Crystal & Symmetry & Theory & Mean atomic volume [Å3/atom] \\
\hline
LiSmS2 & No. 166 & r²SCAN & 21.5 \\